Relaxed structures from a DFT study of Si on Hf's site in HfSiO4 (I41/amd)

They can include metastable forms and reference structures, such as a clean host or a free molecule. Learned potentials proposed many of the starting structures, and made any amorphous part.

A periodic cell (Hf29O120Si31, charge -2), relaxed in HSE06:
180
Lattice="9.8718 3.2906 8.9562 3.2906 -9.8718 -8.9562 -3.2906 9.8718 -8.9562" pbc="T T T"
O 0.053 0.334 -16.572
Si 0.002 1.646 -15.659
O 1.227 -1.713 -15.229
O 1.21 1.627 -14.542
Hf 3.273 1.647 -14.18
O 3.287 -0.428 -13.776
O -0.007 3.728 -13.107
Si 3.294 -1.627 -12.687
Hf -0.005 1.641 -12.698
O 2.084 -4.93 -12.289
O 4.496 1.632 -12.278
O 2.076 1.65 -12.256
O 2.073 -1.591 -11.626
O 4.515 -1.592 -11.625
Si 3.295 -4.872 -11.192
Si 3.293 1.652 -11.192
Hf -0.003 4.931 -11.205
O -0.011 0.433 -10.78
O 6.6 0.428 -10.771
O 6.542 2.836 -10.801
O -0.006 2.858 -10.778
O 3.275 -3.588 -10.212
O 3.34 -5.99 -10.07
O 3.299 0.45 -10.107
O 3.284 2.86 -10.115
Hf 3.292 -1.629 -9.693
Si -0.005 1.644 -9.704
Si 6.589 1.65 -9.704
Hf 3.268 4.94 -9.712
O 1.208 -1.63 -9.289
O 5.377 -1.637 -9.289
O -1.224 4.936 -9.284
O 1.19 4.935 -9.297
O 5.222 4.95 -9.188
O 5.391 -4.899 -8.607
O 1.209 1.64 -8.63
O 5.378 1.648 -8.624
O 7.805 1.667 -8.63
O -1.188 8.2 -8.608
Hf 3.291 -5.016 -8.244
Si 6.583 -1.641 -8.209
Hf 3.293 1.651 -8.21
Si -0.01 4.935 -8.21
Si 6.513 4.934 -8.212
O 3.293 -2.861 -7.818
O 3.301 -0.429 -7.78
O 3.238 3.717 -7.779
O 3.231 6.161 -7.776
O 3.321 -6.888 -7.55
O 6.599 -2.849 -7.129
O 6.576 -0.427 -7.137
O -0.008 3.721 -7.141
O 6.549 3.728 -7.108
O 0.01 6.142 -7.128
O 6.563 6.144 -7.112
Hf 6.569 -4.934 -6.722
Si 3.297 -1.668 -6.731
Hf 0.002 1.644 -6.715
Hf 6.59 1.657 -6.717
Si 3.272 4.938 -6.718
Hf 0 8.219 -6.708
O 2.052 -4.875 -6.261
O 4.531 -4.863 -6.258
O 2.089 1.634 -6.314
O 8.65 1.596 -6.278
O 4.509 1.655 -6.308
O 2.08 8.242 -6.294
O 4.502 8.225 -6.302
O 2.085 -1.658 -5.652
O 4.508 -1.666 -5.646
O 8.657 -1.617 -5.647
O 2.071 4.935 -5.631
O 4.487 4.94 -5.642
O 8.653 4.911 -5.606
Si 3.291 -4.926 -5.229
Hf 6.588 -1.647 -5.226
Si 3.296 1.641 -5.234
Si 9.872 1.627 -5.217
Hf -0.003 4.931 -5.214
Hf 6.585 4.937 -5.229
Si 3.295 8.235 -5.222
O 0.038 0.429 -4.857
O 6.595 -6.146 -4.814
O 6.615 -3.719 -4.802
O 6.566 0.431 -4.806
O 0.049 2.855 -4.832
O 6.58 2.855 -4.801
O 0.014 7.023 -4.798
O 6.576 7.015 -4.802
O 9.808 -3.698 -4.188
O 3.323 0.422 -4.167
O 3.293 2.852 -4.156
O 3.287 -3.727 -4.127
O 9.873 0.426 -4.127
O 9.863 2.844 -4.146
O 3.288 7.02 -4.148
O 3.307 9.446 -4.146
Si -0.019 1.633 -3.753
Si 6.603 -4.936 -3.728
Hf 3.3 -1.658 -3.742
Hf 9.877 -1.66 -3.729
Si 6.581 1.641 -3.731
Hf 3.277 4.936 -3.738
Si 6.574 8.227 -3.73
O 1.225 -1.672 -3.34
O 5.374 -1.654 -3.321
O 7.791 -1.625 -3.317
O 5.36 4.932 -3.312
O 7.786 4.94 -3.306
O 1.21 4.967 -3.335
O 5.364 -4.937 -2.676
O 1.231 1.566 -2.718
O 5.371 1.645 -2.653
O 7.793 1.642 -2.656
O 5.363 8.211 -2.653
O 7.788 8.223 -2.656
O 7.791 -4.938 -2.633
Hf 3.288 1.63 -2.259
Hf 9.931 -4.934 -2.196
Si 6.582 -1.64 -2.24
Hf 9.879 1.643 -2.243
Si 6.573 4.937 -2.237
Hf 3.287 8.231 -2.239
O 3.291 -2.867 -1.816
O 9.846 -2.837 -1.839
O 3.319 -0.456 -1.842
O 9.881 -0.424 -1.811
O 3.274 3.713 -1.823
O 3.286 6.143 -1.829
O 6.566 -2.847 -1.162
O 6.58 -0.428 -1.165
O 6.582 3.723 -1.162
O 6.575 6.147 -1.158
O 6.565 10.279 -1.188
O 0.167 -0.478 -1.137
Si 0.3 1.415 -0.849
Si 3.286 4.931 -0.75
Si 3.3 -1.653 -0.745
Si 9.871 -1.646 -0.744
Hf 6.588 1.647 -0.746
Hf 6.577 8.231 -0.744
O 10.907 -4.966 -0.386
O 2.142 1.515 -0.396
O 8.66 1.641 -0.334
O 4.534 1.655 -0.315
O 4.503 8.221 -0.329
O 8.651 -1.65 0.326
O 4.513 -1.637 0.33
O 11.066 -1.632 0.347
O 4.51 4.924 0.312
O 8.656 4.937 0.33
Si 3.302 1.62 0.737
Si 9.871 1.642 0.742
Hf 6.584 -1.648 0.751
Hf 6.577 4.938 0.753
Hf 6.598 11.554 0.764
O 6.596 0.433 1.163
O 6.597 2.856 1.166
O 6.576 7.017 1.167
O 6.582 9.44 1.151
O 3.294 0.424 1.827
O 9.861 0.437 1.824
O 3.254 2.846 1.8
O 9.867 2.856 1.81
Hf 9.885 -1.652 2.241
Si 6.583 1.643 2.242
Si 6.58 8.238 2.235
O 5.367 4.934 2.626
O 7.79 4.939 2.664
O 5.361 1.629 3.301
O 7.793 1.646 3.321
O 7.793 8.23 3.308
Hf 9.877 1.651 3.724
Si 6.562 4.937 3.733
O 9.843 -0.427 4.159
O 6.505 3.698 4.765
Hf 6.58 1.665 5.226
O 8.675 1.69 5.654
O 8.528 4.903 6.065
Si 9.904 1.633 6.715

A periodic cell (Hf29O120Si31), relaxed in HSE06:
180
Lattice="9.8718 3.2906 8.9562 3.2906 -9.8718 -8.9562 -3.2906 9.8718 -8.9562" pbc="T T T"
O 0.002 0.34 -16.548
Si -0.017 1.644 -15.643
O 1.226 -1.72 -15.219
O 1.191 1.645 -14.529
Hf 3.248 1.64 -14.182
O 3.295 -0.451 -13.761
O -0.003 3.743 -13.084
Si 3.296 -1.668 -12.682
Hf -0.007 1.643 -12.685
O 2.091 -5.058 -12.259
O 2.084 1.629 -12.255
O 4.506 1.627 -12.27
O 2.09 -1.695 -11.597
O 4.501 -1.69 -11.595
Si 3.307 -5.136 -11.185
Si 3.3 1.612 -11.187
Hf 0.018 4.947 -11.191
O 0 0.423 -10.779
O 6.598 0.43 -10.775
O 6.581 2.846 -10.783
O 0.001 2.864 -10.779
O 3.363 -6.472 -10.182
O 3.289 -3.938 -10.094
O 3.299 0.389 -10.116
O 3.307 2.827 -10.109
Hf 3.288 -1.719 -9.704
Si 0 1.643 -9.719
Si 6.599 1.644 -9.697
Hf 3.328 4.923 -9.701
O 1.201 -1.678 -9.294
O 5.369 -1.669 -9.285
O 1.227 4.948 -9.298
O 5.415 4.932 -9.272
O -1.205 4.97 -9.295
O 5.36 -4.956 -8.621
O 1.212 1.638 -8.64
O 5.383 1.631 -8.626
O 7.807 1.676 -8.617
O -1.216 8.254 -8.621
Si 6.581 -1.648 -8.204
Hf 3.305 1.622 -8.223
Si 6.682 4.933 -8.231
Si 0.013 4.955 -8.224
Hf 3.29 -5.013 -8.142
O 3.285 -2.878 -7.813
O 3.286 -0.46 -7.806
O 3.3 3.716 -7.8
O 3.3 6.143 -7.799
O 3.288 -6.925 -7.592
O 0.004 3.735 -7.161
O 6.587 -2.862 -7.129
O 6.579 -0.436 -7.129
O 6.628 3.728 -7.13
O 6.624 6.139 -7.126
O 0.014 6.16 -7.138
Hf -0.001 1.645 -6.784
Hf 6.572 -4.943 -6.714
Si 3.288 -1.671 -6.726
Hf 6.595 1.654 -6.718
Si 3.303 4.93 -6.724
Hf -0.008 8.235 -6.722
O 2.065 -4.87 -6.258
O 4.512 -4.868 -6.262
O 2.082 1.637 -6.315
O 4.511 1.64 -6.323
O 8.654 1.577 -6.259
O 2.074 8.233 -6.302
O 4.498 8.232 -6.302
O 2.075 -1.661 -5.645
O 4.499 -1.663 -5.644
O 8.668 -1.643 -5.636
O 2.086 4.936 -5.647
O 4.509 4.937 -5.642
O 8.651 4.934 -5.576
Si 3.303 1.645 -5.25
Si 3.29 -4.916 -5.201
Hf 6.585 -1.65 -5.222
Si 9.877 1.617 -5.2
Hf 0.004 4.944 -5.24
Hf 6.595 4.941 -5.22
Si 3.287 8.232 -5.223
O -0.011 0.43 -4.884
O -0.005 2.858 -4.885
O 6.6 -6.154 -4.814
O 6.611 -3.727 -4.796
O 6.568 0.43 -4.795
O 6.575 2.857 -4.802
O 0.017 6.991 -4.796
O 6.574 7.034 -4.789
O 3.317 0.44 -4.164
O 3.316 2.854 -4.166
O 3.292 -3.711 -4.114
O 9.918 -3.735 -4.141
O 9.878 0.414 -4.112
O 9.877 2.833 -4.13
O 3.292 7.019 -4.145
O 3.285 9.44 -4.142
Si -0.004 1.644 -3.855
Si 6.613 -4.945 -3.724
Hf 9.879 -1.663 -3.718
Hf 3.29 -1.642 -3.733
Si 6.594 1.646 -3.729
Hf 3.295 4.941 -3.74
Si 6.58 8.253 -3.718
O 5.369 -1.641 -3.314
O 7.796 -1.646 -3.311
O 1.211 -1.538 -3.321
O 1.218 4.831 -3.318
O 5.36 4.946 -3.307
O 7.784 4.946 -3.289
O 1.234 1.645 -2.765
O 5.397 -4.946 -2.65
O 7.824 -4.953 -2.64
O 7.787 1.647 -2.638
O 5.382 1.654 -2.637
O 5.374 8.271 -2.633
O 7.788 8.28 -2.636
Hf 3.348 1.65 -2.284
Hf 9.921 -4.942 -2.189
Si 6.582 -1.644 -2.236
Hf 9.868 1.63 -2.235
Si 6.568 4.963 -2.224
Hf 3.292 8.226 -2.23
O 9.866 -2.862 -1.821
O 3.289 -2.835 -1.821
O 3.277 -0.413 -1.828
O 9.885 -0.448 -1.809
O 3.276 3.715 -1.828
O 3.286 6.139 -1.823
Si 0.258 1.644 -1.318
O 6.589 -2.856 -1.158
O 6.566 -0.426 -1.16
O 0.07 -0.112 -1.227
O 6.569 6.185 -1.153
O 6.553 3.743 -1.149
O 6.58 10.518 -1.139
Si 9.88 -1.66 -0.733
Si 3.284 -1.625 -0.744
Hf 6.551 1.655 -0.724
Si 3.278 4.928 -0.744
Hf 6.585 8.298 -0.746
O 11.144 -4.939 -0.388
O 1.828 1.644 -0.427
O 4.33 1.649 -0.348
O 8.635 1.633 -0.331
O 4.503 8.241 -0.327
O 11.09 -1.687 0.345
O 4.497 -1.628 0.331
O 8.661 -1.647 0.338
O 4.49 4.933 0.336
O 8.656 4.937 0.313
Hf 6.58 -1.65 0.745
Si 3.072 1.647 0.697
Si 9.857 1.624 0.736
Hf 6.568 4.961 0.746
Hf 6.585 11.591 0.814
O 6.539 0.443 1.149
O 6.581 9.456 1.147
O 6.547 2.857 1.151
O 6.588 7.038 1.156
O 3.155 0.441 1.788
O 9.859 0.421 1.821
O 9.864 2.845 1.798
O 3.151 2.852 1.785
Hf 9.875 -1.662 2.246
Si 6.548 1.649 2.237
Si 6.586 8.249 2.236
O 7.792 4.937 2.633
O 5.371 4.934 2.66
O 7.771 1.635 3.307
O 5.333 1.652 3.303
O 7.8 8.248 3.314
Hf 9.862 1.636 3.715
Si 6.592 4.933 3.731
O 9.852 -0.409 4.164
O 6.622 3.724 4.811
Hf 6.575 1.652 5.229
O 8.665 1.76 5.649
O 8.787 4.935 6.317
Si 9.882 1.843 6.725

A periodic cell (Hf29O120Si31, charge +1, net moment 1 μB), relaxed in HSE06:
180
Lattice="9.8718 3.2906 8.9562 3.2906 -9.8718 -8.9562 -3.2906 9.8718 -8.9562" pbc="T T T"
O 0.11 0.442 -16.742
Si 0.187 1.657 -15.67
O 1.219 -1.642 -15.255
O 1.523 1.72 -14.67
O 3.312 -0.358 -13.798
O 0.018 3.707 -13.104
Si 3.293 -1.55 -12.705
Hf 0.036 1.642 -12.638
O 2.08 -4.929 -12.281
O 2.018 1.626 -12.126
O 4.577 1.73 -12.012
O 2.086 -1.607 -11.603
O 4.498 -1.597 -11.603
Si 3.293 -4.933 -11.205
Hf 0.004 4.927 -11.194
Si 3.191 1.627 -11.095
O 6.62 0.429 -10.765
O 6.562 2.84 -10.777
O -0.043 2.856 -10.753
O -0.046 0.423 -10.747
O 3.282 -6.149 -10.129
O 3.288 -3.727 -10.122
O 3.279 0.414 -10.047
O 3.284 2.84 -10.043
Hf 3.279 -8.226 -9.722
Hf 3.284 -1.66 -9.695
Si -0.02 1.641 -9.68
Si 6.587 1.633 -9.679
Hf 3.29 4.924 -9.7
O 1.194 -1.656 -9.272
O 5.369 -1.651 -9.281
O 5.378 4.938 -9.289
O -1.207 4.956 -9.279
O 1.218 4.953 -9.291
O 5.369 -4.913 -8.646
O 1.199 1.643 -8.611
O 5.377 1.635 -8.608
O 7.805 1.66 -8.616
O -1.201 8.273 -8.617
Hf 3.283 -4.941 -8.218
Si 6.582 -1.629 -8.21
Hf 3.289 1.634 -8.164
Si 6.596 4.933 -8.21
Si 0.008 4.966 -8.203
O 3.378 -7.015 -7.803
O 3.288 -2.872 -7.789
O 3.286 -0.448 -7.765
O 3.304 3.73 -7.776
O 3.305 6.153 -7.795
O 6.576 -2.841 -7.119
O 6.584 -0.435 -7.12
O 0.01 3.749 -7.129
O 6.616 3.729 -7.123
O 6.625 6.14 -7.125
O 0.012 6.178 -7.12
Hf 6.574 -4.869 -6.769
Si 3.28 -1.666 -6.704
Hf 6.598 1.64 -6.709
Hf -0.017 1.665 -6.712
Si 3.317 4.948 -6.71
Hf 0.007 8.273 -6.667
O 4.512 -4.96 -6.308
O 2.087 -4.941 -6.303
O 2.073 1.641 -6.296
O 4.509 1.644 -6.294
O 8.675 1.655 -6.299
O 2.087 8.224 -6.304
O 4.505 8.244 -6.297
Si 6.561 -7.961 -5.814
O 2.058 -1.664 -5.634
O 4.495 -1.678 -5.627
O 8.655 -1.662 -5.64
O 4.54 4.948 -5.639
O 8.863 4.93 -5.617
O 2.105 4.955 -5.631
Si 3.299 -4.952 -5.224
Hf 6.579 -1.673 -5.202
Si 3.29 1.642 -5.23
Si 9.884 1.654 -5.217
Hf 6.637 4.932 -5.232
Hf 0.009 4.971 -5.224
Si 3.291 8.242 -5.222
O 6.578 -6.413 -4.894
O 6.573 -3.898 -4.829
O -0.034 0.432 -4.82
O 6.596 0.41 -4.811
O 6.614 2.846 -4.818
O -0.017 2.866 -4.821
O 6.602 7.013 -4.812
O 0.001 7.065 -4.799
O 3.289 0.424 -4.161
O 3.294 2.856 -4.158
O 3.297 -3.741 -4.142
O 9.851 -3.737 -4.144
O 9.871 0.437 -4.144
O 9.908 2.866 -4.14
O 3.302 7.034 -4.144
O 3.254 9.464 -4.15
Si 6.573 -5.153 -3.783
Hf 3.284 -1.663 -3.728
Hf 9.877 -1.644 -3.739
Si 6.601 1.632 -3.741
Si -0.023 1.651 -3.748
Hf 3.308 4.947 -3.745
Si 6.583 8.226 -3.731
O 5.376 -1.675 -3.325
O 7.787 -1.685 -3.329
O 1.201 -1.643 -3.33
O 1.216 4.943 -3.324
O 5.392 4.929 -3.331
O 7.81 4.928 -3.334
O 5.372 -5.08 -2.69
O 7.781 -5.075 -2.694
O 1.195 1.645 -2.682
O 5.381 1.638 -2.68
O 7.804 1.636 -2.656
O 5.369 8.231 -2.657
O 7.797 8.226 -2.655
Hf 3.288 1.641 -2.303
Hf 9.854 -4.929 -2.25
Si 6.584 -1.669 -2.24
Hf 9.886 1.643 -2.236
Si 6.598 4.93 -2.247
Hf 3.282 8.224 -2.239
O 3.297 -2.857 -1.817
O 9.862 -2.862 -1.824
O 3.292 -0.438 -1.844
O 9.866 -0.439 -1.827
O 3.295 3.723 -1.836
O 3.292 6.151 -1.846
O 6.575 -2.886 -1.175
O 6.595 -0.451 -1.166
O 6.594 3.72 -1.164
O 6.595 6.143 -1.169
O 6.588 10.309 -1.163
Hf 6.587 1.638 -0.763
Si 3.288 4.943 -0.773
Si 3.295 -1.636 -0.745
Si 9.865 -1.648 -0.746
Hf 6.587 8.225 -0.747
O 2.073 1.636 -0.404
O 4.504 1.63 -0.408
O 11.092 -4.949 -0.335
O 8.633 1.632 -0.312
O 4.503 8.221 -0.326
O 4.502 -1.604 0.338
O 8.656 -1.648 0.336
O 11.078 -1.647 0.331
O 4.493 4.965 0.313
O 8.647 4.934 0.358
Si 3.29 1.641 0.619
Hf 6.573 4.937 0.744
Hf 6.574 -1.645 0.754
Si 9.848 1.644 0.754
Hf 6.6 11.521 0.756
O 6.454 0.44 1.184
O 6.456 2.857 1.171
O 6.574 7.014 1.16
O 6.581 9.44 1.163
O 3.296 2.884 1.708
O 9.837 0.439 1.843
O 3.295 0.57 1.847
O 9.832 2.851 1.839
Hf 9.873 -1.649 2.244
Si 6.58 8.226 2.239
Si 6.369 1.656 2.255
O 5.344 4.921 2.651
O 7.769 4.933 2.653
O 7.589 1.643 3.335
O 5.042 1.711 3.297
O 7.791 8.231 3.318
Hf 9.851 1.646 3.711
Si 6.56 4.927 3.73
O 9.857 -0.43 4.149
O 6.561 3.708 4.804
Hf 6.635 1.643 5.257
O 8.661 1.647 5.628
O 8.639 4.93 6.291
Si 9.879 1.646 6.718
O 9.857 2.861 7.787

A periodic cell (Hf29O120Si31, charge +1, net moment 1 μB), relaxed in HSE06:
180
Lattice="9.8718 3.2906 8.9562 3.2906 -9.8718 -8.9562 -3.2906 9.8718 -8.9562" pbc="T T T"
O 0.137 0.445 -16.733
Si 0.214 1.665 -15.663
O 1.271 -1.599 -15.208
O 1.569 1.743 -14.67
O 3.287 -0.391 -13.699
O 0.025 3.715 -13.103
Si 3.289 -1.726 -12.63
Hf 0.064 1.648 -12.61
O 2.084 -4.931 -12.278
O 1.989 1.616 -12.086
O 4.586 1.619 -12.089
O 2.068 -1.661 -11.597
O 4.514 -1.654 -11.608
Si 3.295 -4.932 -11.198
Si 3.289 1.612 -11.171
Hf 0.008 4.921 -11.205
O -0.072 0.413 -10.732
O 6.648 0.429 -10.733
O -0.062 2.859 -10.744
O 6.644 2.872 -10.743
O 3.29 -6.144 -10.121
O 3.285 -3.717 -10.122
O 3.29 0.405 -10.061
O 3.29 2.827 -10.065
Hf 3.281 -8.225 -9.718
Si -0.022 1.638 -9.678
Si 6.604 1.654 -9.676
Hf 3.298 4.892 -9.711
Hf 3.281 -1.636 -9.65
O 1.184 -1.654 -9.262
O 5.371 -1.639 -9.281
O 1.221 4.937 -9.303
O 5.384 4.944 -9.284
O -1.206 4.95 -9.283
O 5.369 -4.883 -8.653
O 1.193 1.633 -8.608
O 5.39 1.654 -8.606
O 7.811 1.661 -8.591
O -1.196 8.25 -8.624
Hf 3.283 -4.936 -8.217
Si 6.584 -1.607 -8.212
Hf 3.291 1.644 -8.208
Si 0.014 4.938 -8.219
Si 6.602 4.943 -8.207
O 3.402 -7.009 -7.797
O 3.278 -2.862 -7.782
O 3.277 -0.443 -7.763
O 3.306 3.736 -7.787
O 3.287 6.165 -7.786
O 6.573 -2.817 -7.12
O 6.585 -0.419 -7.118
O 0.011 3.736 -7.131
O 6.633 3.74 -7.118
O 6.623 6.148 -7.118
O 0.019 6.159 -7.142
Hf 6.575 -4.829 -6.785
Hf 0.006 8.21 -6.765
Si 3.261 -1.657 -6.693
Hf -0.014 1.643 -6.716
Hf 6.596 1.653 -6.709
Si 3.319 4.949 -6.714
O 2.085 -4.944 -6.305
O 4.513 -4.945 -6.313
O 2.071 1.646 -6.305
O 4.512 1.652 -6.302
O 8.702 1.663 -6.297
O 4.476 8.248 -6.308
O 2.034 8.276 -6.262
Si 6.579 -7.827 -5.839
O 2.036 -1.66 -5.63
O 4.483 -1.666 -5.626
O 8.656 -1.651 -5.639
O 2.103 4.947 -5.635
O 4.543 4.945 -5.643
O 8.894 4.931 -5.611
Si 3.299 -4.948 -5.228
Hf 6.574 -1.656 -5.201
Si 3.29 1.647 -5.243
Si 9.897 1.661 -5.204
Hf 0.012 4.917 -5.227
Hf 6.65 4.936 -5.229
Si 3.279 8.253 -5.215
O 6.58 -6.344 -4.928
O 6.578 -3.858 -4.833
O -0.038 0.427 -4.817
O 6.595 0.421 -4.811
O -0.015 2.853 -4.82
O 6.62 2.852 -4.817
O 0.001 7.025 -4.822
O 6.6 7.014 -4.812
O 3.293 -3.736 -4.15
O 3.286 0.431 -4.167
O 3.292 2.859 -4.162
O 3.301 7.03 -4.156
O 9.855 -3.726 -4.149
O 9.875 0.437 -4.143
O 9.923 2.865 -4.122
O 3.247 9.456 -4.129
Si 6.58 -5.109 -3.786
Hf 3.265 -1.658 -3.739
Hf 9.874 -1.647 -3.734
Si -0.023 1.64 -3.743
Si 6.595 1.639 -3.742
Hf 3.315 4.95 -3.749
Si 6.587 8.224 -3.729
O 5.368 -1.669 -3.326
O 7.783 -1.677 -3.329
O 1.186 -1.645 -3.323
O 1.215 4.942 -3.324
O 5.393 4.932 -3.333
O 7.81 4.932 -3.336
O 5.375 -5.063 -2.703
O 7.785 -5.058 -2.697
O 1.196 1.643 -2.682
O 5.376 1.644 -2.681
O 7.796 1.634 -2.655
O 5.376 8.223 -2.652
O 7.8 8.231 -2.656
Hf 3.285 1.646 -2.309
Hf 9.862 -4.939 -2.246
Si 6.577 -1.674 -2.242
Hf 9.855 1.642 -2.222
Si 6.601 4.935 -2.249
Hf 3.31 8.241 -2.234
O 3.285 -0.44 -1.85
O 3.3 6.16 -1.855
O 3.293 -2.865 -1.829
O 9.866 -2.861 -1.825
O 9.86 -0.439 -1.823
O 3.294 3.728 -1.834
O 6.575 -2.89 -1.175
O 6.588 -0.456 -1.165
O 6.59 3.723 -1.167
O 6.598 6.147 -1.169
O 6.576 10.312 -1.155
Si 3.292 -1.645 -0.769
Hf 6.576 1.641 -0.761
Si 3.289 4.956 -0.779
Si 9.866 -1.65 -0.746
Hf 6.594 8.229 -0.744
O 2.073 1.621 -0.41
O 4.498 1.614 -0.41
O 11.107 -4.921 -0.318
O 8.624 1.619 -0.313
O 4.511 8.227 -0.319
O 8.655 -1.653 0.335
O 4.495 -1.625 0.327
O 11.077 -1.643 0.335
O 4.494 4.988 0.308
O 8.645 4.936 0.363
Si 3.285 1.615 0.619
Hf 6.586 -1.643 0.74
Hf 6.576 4.942 0.743
Si 9.834 1.637 0.762
Hf 6.585 11.532 0.751
O 6.445 0.439 1.176
O 6.459 2.86 1.156
O 6.577 7.025 1.16
O 6.604 9.457 1.177
O 3.287 2.911 1.657
O 9.815 0.432 1.847
O 9.806 2.843 1.844
O 3.288 0.557 1.854
Hf 9.868 -1.647 2.249
Si 6.363 1.661 2.246
Si 6.584 8.234 2.243
O 5.343 4.933 2.645
O 7.767 4.933 2.655
O 5.008 1.741 3.241
O 7.553 1.641 3.345
O 7.798 8.231 3.319
Hf 9.796 1.641 3.733
Si 6.556 4.933 3.73
O 9.848 -0.437 4.148
O 6.543 3.723 4.811
Hf 6.513 1.659 5.302
O 8.64 1.643 5.626
O 8.644 4.94 6.296
Si 9.849 1.645 6.713
O 9.85 2.858 7.796

A periodic cell (Hf29O120Si31), relaxed in HSE06:
180
Lattice="9.8718 3.2906 8.9562 3.2906 -9.8718 -8.9562 -3.2906 9.8718 -8.9562" pbc="T T T"
O 0.119 0.447 -16.739
Si 0.198 1.662 -15.665
O 1.214 -1.65 -15.257
O 1.534 1.719 -14.662
O 3.291 -0.374 -13.824
O 0.017 3.715 -13.101
Si 3.291 -1.545 -12.711
Hf 0.075 1.645 -12.622
O 2.081 -4.926 -12.279
O 1.986 1.643 -12.072
O 4.594 1.648 -12.072
O 2.085 -1.602 -11.606
O 4.496 -1.598 -11.61
Si 3.294 -4.924 -11.204
Si 3.29 1.629 -11.168
Hf 0.005 4.927 -11.194
O -0.069 0.42 -10.738
O 6.648 0.428 -10.739
O -0.07 2.867 -10.742
O 6.654 2.872 -10.743
O 3.288 -6.14 -10.127
O 3.287 -3.718 -10.122
O 3.29 0.425 -10.057
O 3.288 2.837 -10.053
Hf 3.28 -8.222 -9.72
Hf 3.283 -1.631 -9.7
Si -0.023 1.645 -9.681
Si 6.607 1.651 -9.68
Hf 3.294 4.894 -9.706
O 1.19 -1.652 -9.27
O 5.367 -1.652 -9.282
O 5.385 4.94 -9.285
O -1.211 4.966 -9.276
O 1.215 4.955 -9.294
O 5.37 -4.91 -8.646
O 1.191 1.642 -8.608
O 5.391 1.651 -8.61
O 7.81 1.652 -8.592
O -1.203 8.273 -8.621
Hf 3.283 -4.931 -8.22
Si 6.578 -1.632 -8.21
Hf 3.29 1.639 -8.21
Si 6.602 4.942 -8.206
Si 0.007 4.968 -8.205
O 3.393 -7.008 -7.799
O 3.278 -2.866 -7.787
O 3.278 -0.442 -7.769
O 3.304 3.729 -7.779
O 3.306 6.152 -7.794
O 6.57 -2.844 -7.118
O 6.577 -0.439 -7.118
O 6.628 3.736 -7.121
O 0.007 3.752 -7.131
O 6.623 6.146 -7.119
O 0.014 6.179 -7.12
Hf 6.574 -4.877 -6.764
Si 3.261 -1.658 -6.704
Hf 6.594 1.642 -6.715
Hf -0.014 1.663 -6.715
Si 3.321 4.946 -6.711
Hf 0.004 8.276 -6.669
O 4.509 -4.95 -6.308
O 2.085 -4.94 -6.304
O 2.07 1.646 -6.303
O 4.51 1.646 -6.303
O 8.672 1.658 -6.289
O 2.087 8.226 -6.307
O 4.503 8.244 -6.299
Si 6.58 -7.968 -5.798
O 2.039 -1.657 -5.633
O 4.481 -1.673 -5.63
O 8.65 -1.66 -5.64
O 4.544 4.945 -5.64
O 8.872 4.935 -5.618
O 2.107 4.953 -5.633
Si 3.296 -4.948 -5.224
Hf 6.569 -1.675 -5.204
Si 3.29 1.645 -5.243
Si 9.884 1.654 -5.213
Hf 6.652 4.934 -5.228
Hf 0.01 4.973 -5.225
Si 3.29 8.244 -5.221
O 6.58 -6.398 -4.907
O 6.575 -3.896 -4.828
O -0.037 0.441 -4.819
O 6.591 0.409 -4.811
O 6.612 2.846 -4.818
O -0.015 2.873 -4.822
O 6.603 7.015 -4.809
O 0.002 7.06 -4.796
O 3.287 0.43 -4.167
O 3.296 2.858 -4.164
O 3.291 -3.736 -4.144
O 9.852 -3.729 -4.149
O 9.871 0.435 -4.143
O 9.912 2.864 -4.136
O 3.302 7.029 -4.15
O 3.258 9.453 -4.142
Si 6.577 -5.154 -3.783
Hf 3.263 -1.658 -3.734
Hf 9.874 -1.646 -3.735
Si 6.6 1.631 -3.744
Si -0.022 1.659 -3.748
Hf 3.312 4.951 -3.747
Si 6.582 8.227 -3.728
O 5.367 -1.679 -3.329
O 7.781 -1.687 -3.331
O 1.186 -1.638 -3.324
O 1.217 4.946 -3.324
O 5.394 4.932 -3.33
O 7.812 4.931 -3.337
O 5.372 -5.075 -2.695
O 7.783 -5.071 -2.692
O 1.198 1.65 -2.685
O 5.379 1.638 -2.682
O 7.803 1.633 -2.659
O 5.37 8.225 -2.653
O 7.796 8.233 -2.653
Hf 3.288 1.645 -2.308
Si 6.604 4.933 -2.25
Hf 9.86 -4.944 -2.246
Si 6.575 -1.678 -2.243
Hf 9.886 1.649 -2.235
Hf 3.279 8.241 -2.242
O 3.29 -2.855 -1.82
O 9.863 -2.861 -1.826
O 3.287 -0.434 -1.847
O 9.864 -0.438 -1.826
O 3.296 3.727 -1.839
O 3.293 6.157 -1.847
O 6.571 -2.893 -1.177
O 6.589 -0.456 -1.173
O 6.595 3.72 -1.169
O 6.596 6.144 -1.168
O 6.577 10.314 -1.16
Hf 6.588 1.636 -0.765
Si 3.289 4.949 -0.774
Si 3.291 -1.634 -0.749
Si 9.864 -1.649 -0.747
Hf 6.583 8.231 -0.746
O 2.075 1.641 -0.409
O 4.503 1.634 -0.408
O 11.105 -4.918 -0.32
O 8.633 1.626 -0.316
O 4.504 8.214 -0.319
O 8.655 -1.65 0.334
O 4.5 -1.604 0.331
O 11.077 -1.644 0.331
O 4.493 4.963 0.312
O 8.644 4.938 0.362
Si 3.289 1.642 0.621
Hf 6.572 -1.651 0.748
Hf 6.576 4.936 0.743
Si 9.843 1.645 0.757
Hf 6.597 11.525 0.758
O 6.464 0.439 1.169
O 6.472 2.857 1.155
O 6.574 7.015 1.162
O 6.579 9.441 1.165
O 3.289 2.88 1.711
O 9.825 0.438 1.843
O 3.289 0.561 1.837
O 9.815 2.852 1.84
Hf 9.87 -1.643 2.246
Si 6.381 1.656 2.245
Si 6.577 8.228 2.24
O 5.346 4.922 2.648
O 7.768 4.935 2.655
O 5.045 1.716 3.249
O 7.578 1.644 3.337
O 7.789 8.234 3.318
Hf 9.798 1.649 3.73
Si 6.559 4.929 3.732
O 9.855 -0.432 4.149
O 6.552 3.72 4.811
Hf 6.505 1.65 5.29
O 8.64 1.646 5.623
O 8.646 4.95 6.294
Si 9.847 1.65 6.712
O 9.848 2.865 7.79
